With r2SCAN+rVV10, we obtain for the reaction Ru(PhEt)(Et-chd) → Ru(PhEt)* + Et-chd (Ru(PhEt)(Et-chd) = (1-ethyl-1,4-cyclohexadiene)(ethylbenzene)ruthenium) at a full inhibitor layer of butylphosphonic acid (bound by BuPO3H2 + OH* → PC4H10O3* + H2O; 3.4 per nm²) on OH-terminated amorphous SiO$_{2}$ (4.1 OH nm⁻²) (1.45 nm² surface unit cell) (remark: not checked against measurements; from a constrained structure, not a true saddle; one patch of a glass that a learned potential made; the constraint may raise the top; the slab has a lower form; the true top may be higher) an apparent barrier (transition state vs. separated reactants) of 3.47 eV, an activation barrier from the adsorbed state of 4.41 eV and a change in transition-state energy due to the inhibitor (inhibited − uninhibited, most favorable site on each) of 3.16 eV.
With rev-vdW-DF2//r2SCAN+rVV10, we obtain for the reaction [C4H7O2]* + Hf(NMe2)4 → NMe2* + [C4H7O2]Hf(NMe2)3* (Hf(NMe2)4 = tetrakis(dimethylamido)hafnium) at a full inhibitor layer of butanoic acid (bound by nPrCOOH → C4H7O2* + ½ H2; 6.3 per nm²), less one molecule per cell, on pristine Ru(0001) (1.57 nm² surface unit cell) (remark: not checked against measurements; from a constrained structure, not a true saddle) an apparent barrier (transition state vs. separated reactants) of 5.80 eV and an activation barrier from the adsorbed state of 6.30 eV.
With rev-vdW-DF2//r2SCAN+rVV10, we obtain for the reaction Ru(EtCp)2 → C14H17Ru* + H* (by C-H scission; Ru(EtCp)2 = bis(ethylcyclopentadienyl)ruthenium) at a full inhibitor layer of acetic acid (bound by AcOH → C2H3O2* + ½ H2; 7.4 per nm²), less one molecule per cell, on pristine W(110) (1.48 nm² surface unit cell) (remark: not checked against measurements) an apparent barrier (transition state vs. separated reactants) of 1.58 eV, an activation barrier from the adsorbed state of 1.94 eV, a change in transition-state energy due to the inhibitor (inhibited − uninhibited, most favorable site on each) of 5.03 eV and an E(adsorbed products) − E(separated reactants) of 1.26 eV.
Calculations on the reaction Mo(CO)6 → MoC6O6(NH2)* (in which the surface's Si-N bond parts, with what it took from the surface in brackets) at a full inhibitor layer of 2,2,6,6-tetramethyl-3,5-heptanedione (enol) (bound by Hthd + NH2* → C11H19O2* + NH3; 1.7 per nm²) on NH$_{2}$/NH-terminated amorphous Si$_{3}$N$_{4}$ (4.3 NH$_{2}$/nm², 4.3 NH/nm²) (1.16 nm² surface unit cell) with ωB97M-V//r2SCAN+rVV10 (remark: not checked against measurements; from a constrained structure, not a true saddle; its edge-sharing tetrahedra may be unusually reactive; one patch of a glass that a learned potential made; the slab has a lower form) yield an apparent barrier (transition state vs. separated reactants) of 4.25 eV, an activation barrier from the adsorbed state of 4.75 eV and a change in transition-state energy due to the inhibitor (inhibited − uninhibited, most favorable site on each) of 3.08 eV.